Simulation summary

CaAuP in F-43m
functional: PBEsol
remark: doubtful: the cell is unstable against strain in DFT
C11: 99.75 GPa
C12: 61.58 GPa
C44: -6.10 GPa

rock-salt BaS in Fm3̄m, no. 225, under 3 GPa
functional: PBEsol
directionally averaged lattice thermal conductivity κ_L at 300 K: 9.908 W/m-K
isotropic average of the lattice thermal conductivity tensor at 300 K in the absence of isotopic disorder: 10.01 W/m-K

HfTiSi₄ in F222, no. 22
functional: PW91
electronic DOS in a window of about ±0.2 eV centered on the Fermi energy: 0.339 states/eV per atom

YScGa₂N₄ in P4mm, no. 99, lattice fixed to that of YScIn₂N₄
functional: r²SCAN
average nearest-neighbor distance ⟨d_NN⟩: 2.116 Å
Ga-site bond length averaged over the 6 nearest neighbours: 2.317 Å